DFT results

Within EAM (force field), Ta3Au2 in I4/mmm (remark: doubtful: it relaxed to a cell whose proportions differ from the given one's by over 8%) is found to have a volume of 18 Å³/atom.
Ni3In in Pm-3m was studied in r²SCAN-L, where its net moment equals 0.2 μB/atom.